SrCo2Al9 (P6/mmm) / AM05 / DOS within ~0.4 eV of EF 0.212 states/eV per atom
SrCa4S5 (C2/m), (100) surface, 11.6 Å film / r2SCAN+D3(BJ) / calculated bandgap 1.9 eV
YScPd4Sn2 (R-3m) / r²SCAN / unit-cell edge length a 4.656 Å / c-axis lattice parameter 23.64 Å
monoclinic niobium(IV) telluride, Au dopant on a Nb site (AuNb) (site 2 of 2), 1 out of 9 / r2SCAN+D3(BJ)-ATM / DOS within ~0.4 eV of EF 0.492 states/eV per atom
Ag2GeTe3 (Cc) / r2SCAN+rVV10 (remark: doubtful: it includes the strain energy of another functional's geometry) / E_form 0.0 eV per atom
CrCu8 (I4/mmm), (001) surface, 3.6 Å film / PBEsol / E_surf 1.8 J m-2
1T-NbS2 (P-3m1) / HISS / DOS within ~0.4 eV of EF 0.436 states/eV per atom
Ti2Au2C (R-3m), (10-11) surface, 10.5 Å thick / HSE06 / calculated bandgap 0.0 eV
Nb3V2Tl (Cmmm) / PET-OMat-S (machine-learned potential) / polycrystalline shear wave velocity 2.197 km/s / θD from the mean sound velocity 283.7 K
Y2Pt2Bi (P4/mbm), Lu dopant on an Y site (LuY), 1 out of 12 / r2SCAN+SOC (remark: doubtful) / DOS within ~0.4 eV of EF 0.400 states/eV per atom
La2RhSn4 (Amm2), (110) surface, 6.5 Å film / HSE06 (remark: doubtful: the gap is so narrow that the bands may be crossed or inverted) / calculated Eg^dir 0.256 eV
Ag3Zn2Al6 (R-3m) / optPBE-vdW / DOS within ~0.4 eV of EF 0.334 states/eV per atom
AsSe2 (C2/m), isolated sheet, 1 ML / rVV10 / E_form 0.1 eV per atom
Mn3Ge (P63/mmc) / r²SCAN / total magnetic moment per atom 1.4 μB per atom [experiment: Mn3Ge (D0_22, I4/mmm): saturation moment per atom = 0.23 μB (298 K, composition Mn3.4Ge)]
SrMg2In6 (Immm), (100) surface, 6.7 Å film / PBEsol (remark: doubtful: the cells may differ in a second way, such as a distortion that only some of them made, so their differences needn't come from the stated change) / E_surf 0.7 J m-2
Ta5Mo2 (R-3m), (0001) surface, 13.0 Å thick / TM (remark: doubtful: it includes the strain energy of another functional's geometry) / E_surf 3.8 J m-2